harmonic transition-state theory on optB88-vdW//rev-vdW-DF2 predicts that the reaction C2* → 2 C* on Sc/Si-terminated ScSi(010) (axes c < a < b) (remark: the same calculation in rev-vdW-DF2 missed its lab check on barriers) has a log10 of the forward rate coefficient in s⁻¹ at 200 °C of -13.4, a log10 of the forward rate coefficient in s⁻¹ at 300 °C of -8.8, a log10 of the forward rate coefficient in s⁻¹ at 400 °C of -5.6 and a lg(k_rev/s⁻¹) at 300 °C, site-normalised, unit coverages of 3.0.